First-principles data

Ru7Co (space group Amm2), -1% [001] uniaxial strain by DFT (PBEsol) → distance from Ru to its farthest first-shell neighbor 2.687 Å, mean transverse normal strain 0.256 %
RuV2WO10 (space group Pmn2_1), (001)-plane biaxial strain: +3% by r2SCAN meta-GGA → distance from Ru to its farthest first-shell neighbor 1.843 Å, ε_zz (z normal to the (001) plane) -3.859 %
PbRu3O8 (space group Cmmm) by DFT (PBE) → distance from Ru to its farthest first-shell neighbor 2.031 Å
RuVO4 (space group P2_1/c), (001)-plane biaxial strain: -2% by DFT (PBEsol) → distance from Ru to its farthest first-shell neighbor 1.989 Å, ε_zz (z normal to the (001) plane) 1.908 %
marcasite-type ruthenium diantimonide by DFT (PBE) → distance from Ru to its farthest first-shell neighbor 2.678 Å
Ru2Ni (space group C2/m), -0.5% biaxial strain in the (001) plane by DFT (PBEsol) → distance from Ru to its farthest first-shell neighbor 2.648 Å, ε_zz (z normal to the (001) plane) 0.462 %
RuCo2PtAl4 (space group Cmmm), -0.5% biaxial strain in the (001) plane by DFT (PBEsol) → distance from Ru to its farthest first-shell neighbor 2.544 Å, ε_zz (z normal to the (001) plane) 0.533 %
V3RuCo2Si3 (space group Imm2), -2.4% biaxial strain in the (001) plane by DFT (PBEsol) → distance from Ru to its farthest first-shell neighbor 2.487 Å, ε_zz (z normal to the (001) plane) 2.658 %
marcasite-type ruthenium diphosphide (space group Pnnm), +1% [100] uniaxial strain by r2SCAN meta-GGA → distance from Ru to its farthest first-shell neighbor 2.379 Å, mean transverse normal strain -0.283 %
RuPt2NiGe4 (space group Pm), -1.5% uniaxial strain along [010] by DFT (PBEsol) → distance from Ru to its farthest first-shell neighbor 2.997 Å, mean transverse normal strain 0.597 %
RbRu2Ge2 (space group Fddd) by DFT (PBE) → distance from Ru to its farthest first-shell neighbor 2.450 Å
Ta3W2Ru5 (space group P2/m), -2% biaxial strain in the (001) plane by DFT (PBE) → distance from Ru to its farthest first-shell neighbor 3.224 Å, ε_zz (z normal to the (001) plane) 2.277 %
RuTiS4 (space group Cmmm) by DFT (PBEsol) → distance from Ru to its farthest first-shell neighbor 2.349 Å
RuCo (space group Pm), (001)-plane biaxial strain: +0.75% by DFT (PBEsol) → distance from Ru to its farthest first-shell neighbor 2.625 Å, ε_zz (z normal to the (001) plane) -0.362 %
double perovskite LiLa2RuO6, (100)-plane biaxial strain: +0.75% by DFT (PBE) (remark: not the ground state) → distance from Ru to its farthest first-shell neighbor 1.984 Å, ε_zz (z normal to the (100) plane) -0.508 %
RuIr2NbO8 (space group Cmm2), +1.6% [001] uniaxial strain by DFT (PBE) → distance from Ru to its farthest first-shell neighbor 2.027 Å, mean transverse normal strain -0.634 %